Calculated properties

With DFT-HSE06, we obtain for trigonal Nb2Ru (P-3m1) an average volume per atom of 16 A^3/atom.

Calculations on Tl2VF6 (Fm-3m) (+1.6% uniaxial strain along [111]) with SCAN+rVV10 (remark: doubtful: the average over energy may be far from the value at the Fermi level itself, and can even change the other way) yield a mean density of states in a window of roughly ±0.2 eV centred on EF of 0.873 states/eV per atom.

Calculations on Sr2Ge (Fm-3m) with AFQMC yield a cohesive energy per atom of 3.026 eV per atom.

With HSE06+D3(BJ), we obtain for monoclinic NSe (C2/c) (at 1 GPa) a minimum optical phonon frequency ω_min at the Γ point (imaginary modes negative) of 45.36 cm⁻¹.

With SevenNet-l3i5+D3(BJ) (machine-learned potential), we obtain for monoclinic Ba2CaMgC4O12 (Pm) (remark: without LO-TO splitting) a maximum zone-center phonon frequency (no LO-TO splitting) of 1506 cm⁻¹.

With DFT-PBEsol, we obtain for orthorhombic NbPt2 (Immm) (+2% uniaxial strain along [010]) (remark: without LO-TO splitting) a maximum zone-center phonon frequency (no LO-TO splitting) of 193 cm⁻¹.

Calculations on AgCNS (R3m) (+1.5% uniaxial strain along [1-100]) with DFT-r2SCAN yield an E(ε) − E(0) of 0.126 meV per atom and a stress along the uniaxial loading direction (positive for tension) of 0.122 GPa.

With optPBE-vdW, we obtain for Sr3NF3 (Pm-3m) a minimum optical phonon frequency ω_min at the Γ point (imaginary modes negative) of 82.62 cm⁻¹.

Calculations on rhombohedral BaHgS2 (R-3m) with DFT-r2SCAN yield a minimum optical phonon frequency ω_min at the Γ point (imaginary modes negative) of 58.33 cm⁻¹.

With DFT-r2SCAN, we obtain for trigonal CaIr2O6 (P-31m) (remark: doubtful; without LO-TO splitting) a maximum zone-center phonon frequency (no LO-TO splitting) of 658 cm⁻¹.

Calculations on Ca2AlTaO6 (Fm-3m) with DFT-PBEsol yield an average volume per atom of 11 A^3/atom.

Calculations on Ba2N2F (C2/c) with DFT-HSE06 (remark: doubtful: a missing or small moment may come from starting with too little spin, or none) yield a calculated energy gap of 0.0 eV.